Computed values

compound & case & theory & remark & energy change on moving the solute from an interstitial site in bulk Mo to its most stable site on either fracture surface [eV] \\
\hline
Mo Σ5 (001) twist GB (bcc) with N & one solute atom per 0.99 nm² & r2SCAN meta-GGA & not checked against measurements & -2.99 \\